Simulation summary

AgCu₂Br₄ [I4̄], same cell size and shape as AgCu₂I₄
functional: MS2
density of states within about 0.2 eV of the Fermi energy: 1.258 states/eV per atom